DFT results

With rev-vdW-DF2, we obtain for the reaction Rh(CH2CHCH2)(CO)2* → Rh(CO)2* + CH2CHCH2* on Si-terminated MnP-type RhSi(011) (axes b < a < c) (remark: this method missed its lab check) an activation barrier from the adsorbed reactant of 0.15 eV and an energy of the transition state relative to the gas-phase reactant of -2.68 eV.
With rev-vdW-DF2, we obtain for the reaction BHCl* → BH* + Cl* on Rh(211) (remark: this method missed its lab check) an activation barrier from the adsorbed reactant of 0.22 eV.
Calculations on the elementary step Al(CH3)3Cl* → Al(CH3)2Cl* + CH3* on Al3Sc(111) with mixed Al/Sc termination with r²SCAN+rVV10//rev-vdW-DF2 (remark: the same calculation in rev-vdW-DF2 missed its lab check; an adsorbate has partly split) yield an activation barrier from the adsorbed reactant of 0.49 eV.
With rev-vdW-DF2, we obtain for CH2C(CH)CH2(ads) → CH2C(C)CH2(ads) + H(ads) on Al-terminated RuAl(100) (remark: this method missed its lab check; the barrier may be too low, as DFT didn't follow the whole path) an activation barrier from the adsorbed reactant of 1.30 eV.
Calculations on the reaction Mo(PF3)5* → Mo(PF3)4* + PF3* on Si-terminated hexagonal MoSi2(10-11) with RPBE//rev-vdW-DF2 yield an activation barrier from the adsorbed reactant of 0.65 eV.
Calculations on the loss of one Cl atom from adsorbed MoO2Cl2 to the Mo(110) surface, leaving MoO2Cl* and Cl*, at a silicon precoverage of 10.7 atoms per nm² (1.12 nm² cell) with optB88-vdW//rev-vdW-DF2 (remark: the same calculation in rev-vdW-DF2 missed its lab check on clean surfaces' barriers; an adsorbed state may be short-lived) yield an activation barrier from the adsorbed reactant of 0.28 eV.
With optB88-vdW//rev-vdW-DF2, we obtain for the reaction CH3CH2CH2C* → CH3CH2CHC* + H* on Si-terminated C54-TiSi2(111) (remark: the same calculation in rev-vdW-DF2 missed its lab check) an activation barrier from the adsorbed reactant of 0.65 eV.
With optB88-vdW//rev-vdW-DF2, we obtain for the reaction cyclo[CCCHCHCH]* → CCHCHCHC* on Al/Co-terminated CoAl(110) (remark: the same calculation in rev-vdW-DF2 missed its lab check) an activation barrier from the adsorbed reactant of 0.48 eV.